hybrid DFT (HSE06) predicts that Sb on Al's site in α-Al2O3 (space group R-3c) (net spin 1 μB at charge -1 and 0 μB at charge -2) has a configuration-coordinate difference ΔQ between the q = -1 and q = -2 equilibrium geometries of 2.61 amu^½ Å and a peak atomic displacement for the -1/-2 charge-state pair of 0.29 Å.
HISS gives rhodium at an interstitial site in diamond cubic Si (net spin 1 μB at charge 0 and 0 μB at charge -1) a configuration-coordinate difference ΔQ between the q = 0 and q = -1 equilibrium geometries of 5.16 amu^½ Å and a peak atomic displacement for the 0/-1 charge-state pair of 0.49 Å.
hybrid DFT (HSE06) gives interstitial Pt in α-quartz SiO2 (space group P3221) (net spin 1 μB at charge -1 and 0 μB at charge -2, in a metastable form at charge -1) (remark: one charge is never the lowest (negative U)) a configuration-coordinate difference ΔQ between the q = -1 and q = -2 equilibrium geometries of 5.32 amu^½ Å and a peak atomic displacement for the -1/-2 charge-state pair of 0.44 Å.
DD-r2SCAN predicts that a tellurium atom occupying an oxygen lattice site in monoclinic HfO2 (space group No. 14) (on the O site with 3 Hf neighbours at a mean 2.08 Å, net spin 1 μB at charge +3 and 0 μB at charge +2, in a metastable form at charge +3) (remark: it has rearranged away from the named sites; one charge is never the lowest (negative U)) has a configuration-coordinate difference ΔQ between the q = +3 and q = +2 equilibrium geometries of 2.43 amu^½ Å and a peak atomic displacement for the +3/+2 charge-state pair of 0.25 Å.
DFT (r2SCAN) gives a vanadium atom occupying a silicon lattice site in β-Si3N4 (space group No. 176) (net spin 0 μB at charge +1 and 1 μB at charge 0) a configuration-coordinate difference ΔQ between the q = +1 and q = 0 equilibrium geometries of 0.73 amu^½ Å and a peak atomic displacement for the +1/0 charge-state pair of 0.06 Å.
DD-r2SCAN predicts that a tantalum atom occupying a silicon lattice site in 4H-SiC (on the quasi-cubic site of Si, net spin 0 μB at charge +1 and 1 μB at charge 0) has a configuration-coordinate difference ΔQ between the q = +1 and q = 0 equilibrium geometries of 1.57 amu^½ Å and a peak atomic displacement for the +1/0 charge-state pair of 0.10 Å.
DD-r2SCAN gives oxygen at a substitutional site in diamond-cubic Ge (net spin 0 μB at charge 0 and 1 μB at charge -1) (remark: it has rearranged away from the named sites) a configuration-coordinate difference ΔQ between the q = 0 and q = -1 equilibrium geometries of 2.36 amu^½ Å and a peak atomic displacement for the 0/-1 charge-state pair of 0.11 Å.
DFT (r2SCAN) predicts that a zinc–oxygen divacancy (V_Zn–V_O) in InGaZnO4 (space group No. 10) (with its cations ordered, on the O site with 2 Ga + 2 Zn neighbours at a mean 1.99 Å, net spin 0 μB at charge +2 and 1 μB at charge +1, in a metastable form at charge +1) (remark: one charge is never the lowest (negative U); one charge would lose its carrier to a band) has a configuration-coordinate difference ΔQ between the q = +2 and q = +1 equilibrium geometries of 4.06 amu^½ Å and a peak atomic displacement for the +2/+1 charge-state pair of 0.32 Å.
HISS gives Ge on Zr's site in monoclinic ZrO2 (space group P21/c) (net spin 1 μB at charge -1 and 0 μB at charge -2) (remark: one charge is never the lowest (negative U)) a configuration-coordinate difference ΔQ between the q = -1 and q = -2 equilibrium geometries of 1.89 amu^½ Å and a peak atomic displacement for the -1/-2 charge-state pair of 0.14 Å.
DFT (r2SCAN) predicts that an aluminum atom occupying an indium lattice site in c-In2O3 (on the In site with 6 O neighbours at a mean 2.19 Å, net spin 1 μB at charge +1 and 0 μB at charge 0, in a metastable form at charge 0) has a configuration-coordinate difference ΔQ between the q = +1 and q = 0 equilibrium geometries of 2.09 amu^½ Å and a peak atomic displacement for the +1/0 charge-state pair of 0.18 Å.
DD-r2SCAN gives a niobium atom occupying a gallium lattice site in wurtzite GaN (space group No. 186) (net spin 0 μB at charge +2 and 1 μB at charge +1) a configuration-coordinate difference ΔQ between the q = +2 and q = +1 equilibrium geometries of 1.39 amu^½ Å and a peak atomic displacement for the +2/+1 charge-state pair of 0.10 Å.
hybrid DFT (HSE06) predicts that a vacancy of Al in wurtzite AlN (space group P63mc) (net spin 1 μB at charge -2 and 0 μB at charge -3, in a metastable form at charge -2) has a configuration-coordinate difference ΔQ between the q = -2 and q = -3 equilibrium geometries of 1.32 amu^½ Å and a peak atomic displacement for the -2/-3 charge-state pair of 0.13 Å.
DFT (r2SCAN) gives a phosphorus atom occupying a silicon lattice site in HfSiO4 (space group No. 141) (net spin 0 μB at charge -1 and 1 μB at charge -2) (remark: it has rearranged away from the named sites; one charge is never the lowest (negative U); one charge would lose its carrier to a band) a configuration-coordinate difference ΔQ between the q = -1 and q = -2 equilibrium geometries of 3.87 amu^½ Å and a peak atomic displacement for the -1/-2 charge-state pair of 0.46 Å.
hybrid DFT (HSE06) gives cobalt at an interstitial site in zinc blende SiGe (an ordered alloy, net spin 2 μB at charge +1 and 3 μB at charge 0) a configuration-coordinate difference ΔQ between the q = +1 and q = 0 equilibrium geometries of 0.31 amu^½ Å and a peak atomic displacement for the +1/0 charge-state pair of 0.01 Å.
hybrid DFT (HSE06) predicts that silicon dangling bond with two N neighbors and one O neighbor, near the interface between Si(001) and Si2N2O (3.4 Å into the amorphous Si2N2O from interface 2) (remark: one site in one model; one charge is only metastable; this method missed its lab check) has a configuration-coordinate difference ΔQ between the 0 and -1 charge states of 6.0 amu^½ Å.
DD-r2SCAN gives a zinc atom occupying a lanthanum lattice site in hexagonal La2O3 (net spin 2 μB at charge +1 and 1 μB at charge 0) (remark: the same atoms are lower as another defect) a configuration-coordinate difference ΔQ between the q = +1 and q = 0 equilibrium geometries of 3.62 amu^½ Å and a peak atomic displacement for the +1/0 charge-state pair of 0.20 Å.
hybrid DFT (HSE06) predicts that the hydrogen-vacancy pair (H_i–V_O) in β-Ga2O3 (space group No. 12) (on the O site with 4 Ga neighbours at a mean 2.01 Å, net spin 0 μB at charge +3 and 1 μB at charge +2, in a metastable form at charge +2) (remark: one charge is never the lowest (negative U); the pair isn't bound at some charges) has a configuration-coordinate difference ΔQ between the q = +3 and q = +2 equilibrium geometries of 3.33 amu^½ Å and a peak atomic displacement for the +3/+2 charge-state pair of 0.39 Å.
hybrid DFT (HSE06) predicts that interstitial H near the interface of nitrided SiO2 on 4H-SiC(11-20) (3.8 Å into the amorphous SiO2 from interface 2, bonded to 1 N at charge +1, bonded to 1 Si at charge -1) (remark: one site in one model; a metastable level; this method missed its lab check; includes rebonding) has a configuration-coordinate difference ΔQ between the 0 and -1 charge states of 5.2 amu^½ Å.
hybrid DFT (HSE06) predicts that an O vacancy near the interface of SiO2 on Si-strained Si0.75Ge0.25(001) (2.7 Å into the amorphous SiO2 from interface 1, at a site bonded to 2 Si) (remark: one site in one model; one charge is only metastable; not converged with the cell's size; this method missed its lab check; includes rebonding) has a configuration-coordinate difference ΔQ between the +2 and 0 charge states of 14.2 amu^½ Å.